| formula | space group | case | functional | result |
|---|---|---|---|---|
| Sc₂GaN₃ | Cmcm, #63 | biaxially strained by +3% in the (100) plane | PET-OMAD-S+D3(BJ) (machine-learned potential) | E_strained − E_unstrained 17.57 meV/atom; ⟨σ∥⟩ (tension positive) 7.657 GPa |
| A15 niobium stannide | - | biaxially strained by -2% in the (110) plane | HSE12s | E_strained − E_unstrained 1.483 meV/atom; ⟨σ∥⟩ (tension positive) -4.248 GPa |
| MgPb₃Se₄ | R-3m, #166 | +0.75% strain applied along the [1-100] axis | DFT-PBEsol | E_strained − E_unstrained 0.256 meV/atom; longitudinal stress in uniaxial tension (+) or compression (−) 0.430 GPa |
| PbPt₇ | Fm-3m, #225 | biaxially strained by -2% in the (110) plane | DFT (r2SCAN) | E_strained − E_unstrained 5.828 meV/atom; ⟨σ∥⟩ (tension positive) -2.718 GPa |